{"formula": "LaLuO3", "sg": "P3m1", "case": "(11-20) facet, 3.7 Å thick layer", "xc": "DFT-r2SCAN", "ionization potential [eV]": 4.67}